First-principles data

According to HSE06 + one-dimensional multiphonon theory, Li on Zn's site next to Sn on In's site in InGaZnO4 in P2/m (with its cations ordered, on the In site with 6 O neighbours at a mean 2.19 Å, net spin 2 μB at charge +2 and 1 μB at charge +1) (remark: the pair isn't bound at some charges; one charge would lose its carrier to a band; from an extrapolated curve; other routes probably dominate; such values missed their lab check badly, and real capture can be far faster) has a direct multiphonon-emission cross section for conduction-band electron capture at 300 K, q = +2 of 1.1e-23 cm², a direct multiphonon-emission cross section for conduction-band electron capture at 450 K, q = +2 of 3.4e-22 cm², a nonradiative electron capture coefficient at 300 K, direct multiphonon emission, for a center initially in charge state +2 of 2.5e-16 cm³/s and a local Arrhenius activation energy of the electron-capture cross-section σ_n at about 300 K, trap charge +2 before capture of 0.21 eV.
According to PBEsol ΔSCF on r2SCAN+rVV10 geometries, a C atom (in C2H6In; bonded to 3 H and In; one of 2 alike) of the adsorbed product of the step O-H* + InMe3 → O-InMe2* + CH4 on hydroxylated monoclinic HfO2(-111), with 2.3 terminal OH and 2.3 bridging OH per nm² (coverage 0.76 per nm²) (remark: not checked against measurements; the product may have lower forms) has a C 1s core-level shift relative to C bonded to 3 H and In in gas-phase InMe3 of -0.54 eV.
At the harmonic transition-state theory on rev-vdW-DF2 level, the reaction MoH2Cp2* → MoH2(cyclo[CCHCHCHCH])(Cp)* + H* on Mo(321) precovered with 1.8 (Cp) per nm² (1.67 nm² cell) (remark: this method missed its lab check on clean surfaces' barriers; an adsorbate's ring lies on the surface, and has nearly left its metal; an adsorbed state may be short-lived; it may split as it lands; may be too fast, as any rise to the separated fragments isn't counted) shows a decadic logarithm of the forward rate coefficient in s⁻¹ at 200 °C of 7.1, a decadic logarithm of the forward rate coefficient in s⁻¹ at 300 °C of 8.0 and a decadic logarithm of the forward rate coefficient in s⁻¹ at 400 °C of 8.6.
According to r2SCAN, C on Si's site next to Sc on Si's site in 4H-SiC in P63mc (in its lowest form at each charge) (remark: not checked against measurements) has a lowest principal value of the defect elastic dipole, q = +1, Fermi energy at the valence-band maximum (expansion positive) of -6.5 eV, an elastic dipole tensor, middle principal component, q = +1, E_F at VBM, positive if the defect expands the lattice of -0.2 eV and a maximum eigenvalue of the elastic dipole tensor P_ij for q = +1 and E_F = E_VBM (positive = expansive) of 6.4 eV.
According to DD-r2SCAN, Tc_Mg in MgO (M_tot = 3 μ_B at q = +2, M_tot = 2 μ_B at q = +1) has a ΔQ in the one-dimensional configuration coordinate diagram (+2/+1) of 1.07 amu^½ Å and a peak atomic displacement for the +2/+1 charge-state pair of 0.10 Å.
According to LDA, m-phase HfO₂ (P21/c) containing calcium at 6.25% and tantalum at 12.5% of all cations (σ = 0, single SQS configuration, Hf₂₆Ta₄Ca₂O₆₄) has an orientationally averaged static dielectric constant, clamped cell of 18.1, a smallest principal component of the clamped static dielectric tensor of 14.7, an ε_2^S (static, ε_1^S ≤ ε_2^S ≤ ε_3^S, principal values) of 18.9 and a maximum principal static dielectric constant, strain-clamped of 20.9.
At the LAK ΔSCF on r2SCAN geometries level, a Hf atom (bonded to 6 O at 1.98 to 2.60 Å; 2.7 Å from the defect's centre; 2.9 Å into the amorphous HfO2 from the electrode's outer plane) at an N vacancy (0.3 Å outside the electrode's outer plane) in a stack of amorphous HfO₂ sandwiched between TaN(001) electrodes with 4.8 additional O atoms/nm² (remark: atoms' shifts narrowly missed their lab check; one small model of the interface; the stack has a lower, rebuilt form; includes a wider rearrangement of the stack; atoms move off their sites; a final state screened by an electron from the metal, up to 1 eV under the poorly screened one; the oxide's binding energies are probably too high) shows a Hf 4f chemical shift with respect to HfF₄ vapour (solid's binding energy from the Fermi level, vapour's from the vacuum level) of -8.15 eV.
At the HSE06-D3(BJ)//r2SCAN+rVV10 level, the etch step (*Ge)GeBr3 + HBr(g) → *GeH + GeBr4(g) (HBr breaking the last Ge-Ge back bond; once the site has reacted with 2 HBr) on (2×1)-reconstructed Ge(100) surface with each dimer atom capped by a single Br (1.28 nm² surface cell) (remark: includes the strain of a crowded layer; its k-points omit Γ, so the gap may be too wide) shows a calculated band gap of the thin slab before the reaction step, including surface states of 1.74 eV, a vacuum-referenced highest occupied eigenvalue of the slab prior to the step of -6.30 eV and a pre-reaction lowest unoccupied energy level of the slab with respect to vacuum of -4.56 eV.
At the RPBE//r2SCAN+rVV10 level, the reaction HCl(g) → HCl(surface, split or whole) on initially bare (110)-oriented rutile GeO₂ after a surface uptake of 1.9 × 10¹⁴ HCl/cm² (1.07 nm² surface cell) (remark: not checked against measurements; sensitive to the slab's thickness) shows an average ΔE of reaction over the coverage range from zero to the present coverage of -0.92 eV and an average reaction energy from 0.9 per nm² to this coverage of -0.91 eV.
At the TASK level, an As dangling bond (backed by one As, one Ga and one In) with added S near the interface of Al₂O₃ on As-terminated In₀.₅Ga₀.₅As(001) (0.9 Å below the upper Al₂O₃/As-terminated In₀.₅Ga₀.₅As(001) interface (interface 1), in the In₀.₅Ga₀.₅As) (remark: one site in one model; shallow levels aren't counted; a lower structure may be missing; the passivant also bonds to other atoms) shows a stable charge state q for E_F anywhere in the In₀.₅Ga₀.₅As band gap of -1 e.
According to ωB97M-V//ωB97X-D3(BJ), gaseous Cr(C2H4)(CO)4⁺ (quartet, cation of: tetracarbonyl(ethylene)chromium) (remark: a ground state's spin is unsure) has a relative electronic energy of the doublet state (quartet = 0) of 0.08 eV.
According to rev-vdW-DF2 with HSE06 band edges, Zr_Al in ordered AlSb₀.₇₅As₀.₂₅ in P4̄3m (ordered alloy, chemical potentials referenced to the elemental phases) (remark: not checked against measurements) has a defect formation energy E^f for a mid-gap Fermi level of 1.10 eV and a defect charge state q (E_F at midgap) of 1 e.